DFT results

Calculations on a neutral Li interstitial in Ga5AlNP5 (Pm) (24-atom cell, from the pure elements) with PBEsol+D3(BJ) (remark: doubtful: it includes the strain energy of another functional's geometry) yield a defect formation enthalpy ΔH_f of -0.13 eV.